Simulation summary

Hf8N [Pnnm], (1 1 1) surface plane | r2SCAN | surface energy σ 2.2 J m-2
Hf2GaN [P63/mmc], (10-12) surface plane | r2SCAN | surface energy σ 1.9 J m-2
Al3W4N8 [P63/mmc], (0001) surface plane | r2SCAN | surface energy σ 1.8 J m-2
ScAl2Se4 [R-3m], (0001) surface plane | r²SCAN+rVV10 | surface energy σ 0.1 J m-2
AgHgTeI [Pmma], (0 0 1) surface plane | r²SCAN+rVV10 | surface energy σ 0.3 J m-2
LiTi2SiO2 [P63/mmc], (10-10) surface plane | r2SCAN | surface energy σ 1.2 J m-2
HfZr3SnB2N2 [P63mc], (0001) surface plane | PBEsol | surface energy σ 2.0 J m-2
WNiPt [Imm2], (0 1 5) surface plane, NM calculation | r2SCAN | surface energy σ 2.9 J m-2
spinel CdAl2S4 [Fd-3m], (311) surface, another cut | r²SCAN+rVV10 | surface energy σ 0.9 J m-2
Zn4V2O9 [P21], (110) surface | r2SCAN | surface energy σ 0.6 J m-2
Li2CuVS4 [I-42m], (1 0 1) surface plane | r2SCAN (remark: may be polar) | surface energy σ 0.3 J m-2
In2Ga3AlAs6 [P1], (0 1 -1) surface plane | r²SCAN+rVV10 | surface energy σ 0.8 J m-2
Sb2SeBr4 [P1], (1 -1 0) surface plane | r²SCAN+rVV10 | surface energy σ 0.2 J m-2
CuAl3O6 [Cm], (4 0 -1) surface plane | r²SCAN+U (remark: may be polar) | surface energy σ 1.2 J m-2
Pd3B2 [Ia-3], (1 1 1) surface plane | r2SCAN | surface energy σ 1.1 J m-2
Nb4PS4 [I4/mcm], (1 1 0) surface plane | r2SCAN | surface energy σ 0.0 J m-2
HfZr3O8 [I-42m], (1 1 2) surface plane | r2SCAN | surface energy σ 1.3 J m-2
AuI [Cmcm], (2 2 1) surface plane | r²SCAN+rVV10 | surface energy σ 0.2 J m-2
Bi3HfTiTa11O36 [P1], (1 0 -1) surface plane | r2SCAN | surface energy σ 0.8 J m-2
Hg2ScIn3Sn2S12 [C2/m], (0 1 0) surface plane | r²SCAN+rVV10 | surface energy σ 0.8 J m-2
ScNi4Ge2 [P42/mnm], (2 2 1) surface plane, NM calculation | r2SCAN | surface energy σ 1.7 J m-2
BaNd2Ir2H12Te [P-3m1], (10-11) surface plane | r2SCAN | surface energy σ 0.5 J m-2
LuHf2Os6 [R-3m], (01-15) surface plane | r2SCAN | surface energy σ 2.8 J m-2
BeCl2 [R3m], (10-11) surface plane | r²SCAN+rVV10 (remark: may be polar) | surface energy σ 0.3 J m-2
Mg8Zn3GaSe12 [P1], (1 1 2) surface plane | r2SCAN | surface energy σ 0.5 J m-2
GaSiTe [P63mc], (10-11) surface plane | r²SCAN+D4 (remark: may be polar) | surface energy σ 0.9 J m-2
RbGaC9Te2 [P21/c], (1 0 0) surface plane | r²SCAN+rVV10 | surface energy σ 0.1 J m-2
GdHg7Zn8PSe8S7 [Cm], (1 1 -1) surface plane | r²SCAN+rVV10 (remark: may be polar) | surface energy σ 0.6 J m-2
TaNb3N4 [P-6], (11-21) surface | r2SCAN | surface energy σ 2.6 J m-2
Sn2TeSe [Pmc21], (0 0 1) surface plane | r2SCAN | surface energy σ 0.1 J m-2
SnGeTeS [P63mc], (0001) surface plane | r2SCAN | surface energy σ 0.1 J m-2
PtRuP8F24 [Cmm2], (0 0 1) surface plane | r²SCAN+rVV10 | surface energy σ 0.1 J m-2